Computed values

| Formula | Symmetry | Case | Method | Volume [Å³/atom] |
|---|---|---|---|---|
| Ga₂AlN₃ | I4̄m2 | under uniaxial strain of -1.6% in the [110] direction | WC | 11.1 |